Computed values

* C2H6CuISe (space group No. 14): r²SCAN+rVV10 layer thickness z_max − z_min from atomic coordinates 6.30 Å, layer-to-layer distance in the crystal 7.59 Å, minimum interlayer atom–atom distance 2.63 Å
* MoO6TeZn (space group No. 18), Ho at the Te position: r²SCAN+rVV10 with HSE06 band edges zero-phonon line energy E_ZPL for capture of an electron by the defect with charge 0 2.77 eV, Franck–Condon relaxation energy on electron trapping by the 0 charge state 1.13 eV, mean phonon energy of the q → q − 1 electron-capture transition with q = 0 37 meV, lower bound on the electron–phonon coupling strength (Huang–Rhys S) for electron capture at defect charge 0 30.3, classical electron capture barrier for charge state 0 0.59 eV, emission peak energy for radiative electron capture in charge state 0 1.64 eV
* InO4Sb (space group No. 14), F at the O position, 4e (0.17, 0.17, 0.37): r²SCAN with HSE06 band edges trap level Et − Ev (+/0) 2.71 eV, trap depth Ec − Et (+/0) 0.02 eV
* MgIn2S4 (space group Fd-3m), interstitial S: r²SCAN with HSE06 band edges (remark: further charges may be stable) number of unpaired electrons (q = +4) 0.00, number of unpaired electrons (q = +2) 0.00, number of unpaired electrons (q = +1) 1, number of unpaired electrons (q = 0) 0.00
* PS4Sc (space group No. 2), (011)-oriented surface, top layer S, then S and Sc: r²SCAN+rVV10 γ_surf 0.29 J m⁻²
* Sr2MgRuO6 (space group C2/m): r²SCAN volume per atom 12.1 Å3/atom
* MnP-type GeNi, (011)-oriented surface, top layer Ge, then Ni: r²SCAN isotropic surface stress f (tensile positive) 0.5 N/m
* hafnium sulfide Hf2S (space group No. 194), S hopping between interstitial positions, path: the easiest that leads in all three directions: r²SCAN on a learned potential's paths Em (3D) 4.18 eV
* thallium copper hafnium selenide TlCuHfSe3 (space group No. 63), (010)-oriented surface, top layer half a layer of Tl, then 2 Se, from the bulk band edges: HSE06 electron affinity (EA) 2.98 eV
* AgZn2InS4 (space group I-42m), Sn on In's site, in the growth that favours it most: r²SCAN with HSE06 band edges (remark: further charges may be stable) defect formation energy at mid-gap 0.30 eV
* ZnSn0.625Ge0.375As2 (space group I-42d), random alloy: r²SCAN+rVV10 mixing enthalpy 6.4 meV atom⁻¹, regular-solution interaction parameter 0.110 eV per shared site, ρ 5.49 g/cm^3, excess volume relative to Vegard's law 0.1 %
* double perovskite La2MgO6Pt, O vacancy, 4e (0.34, 0.21, 0.04): r²SCAN with HSE06 band edges (remark: further charges may be stable) trap level Et − Ev (2+/+) 0.46 eV, trap depth Ec − Et (2+/+) 3.44 eV